DFT results

Task: estimate the HISS result for the (100) facet of Cu2InAlTe4 [I-42m, No. 121] (thickness t = 6.1 Å).
Answer: computed band gap Eg 1.9 eV

Task: estimate the HSE result for the (11-20) surface of MgCd4S2Te3 [R3m] (6.6 Å film).
Answer: computed band gap Eg 2.5 eV

Q: What does HSE03 give for Sc8Se6Te5S [Pm]?
A: The computed band gap Eg is 1.0 eV.

Task: estimate the GGA-PBEsol result for the (001) facet of MoSn2O6 [P4_2/mnm, No. 136] (thickness t = 14.6 Å).
Answer: computed band gap Eg 0.0 eV

Q: What does HSE06@PBE give for MgZnSnO4 [Imma, No. 74]?
A: The computed band gap Eg is 3.4 eV.

Q: What does HSE give for the (110) surface of Pb5SSe2Te2 [I4mm] (8.8 Å film)?
A: The computed band gap Eg is 1.4 eV.

Task: estimate the HSE result for a freestanding sheet of CoI3 [C2/m, No. 12] (number of layers: 1).
Answer: computed band gap Eg 1.9 eV

Q: What does HISS give for the (11-20) facet of TlCoBiCl6 [P312, No. 149] (thickness t = 6.7 Å)?
A: The computed band gap Eg is 5.0 eV.

Q: What does HSE give for the (11-20) facet of Ge5SSe3Te [R3m, No. 160] (thickness t = 5.9 Å)?
A: The computed band gap Eg is 1.3 eV.

Q: What does r²SCAN give for sellaite (MgF2)?
A: The computed band gap Eg is 8.1 eV.
As measured, it has an optical gap of 11.8 eV (single crystal, approximate one-photon absorption edge).

Task: estimate the HSE result for Hf5Te4 [I4/m].
Answer: computed band gap Eg 0.0 eV

Task: estimate the HSE06+D3(BJ) result for BiSbSeTe2 [Cm, No. 8].
Answer: computed band gap Eg 0.5 eV

Q: What does TASK give for Cs3Bi3S3TeSe2 [Cm]?
A: The computed band gap Eg is 2.1 eV.

Task: estimate the DFT-LDA result for Ti2TaGe [P4/mmm, No. 123].
Answer: computed band gap Eg 0.0 eV

Task: estimate the r²SCAN result for the (100) facet of YNiGe2 [Cmcm, No. 63] (thickness t = 6.1 Å).
Answer: computed band gap Eg 0.0 eV

Q: What does r2SCAN+rVV10+SOC give for Hg2Zn3Te5 [Cm]?
A: The computed band gap Eg is 0.4 eV.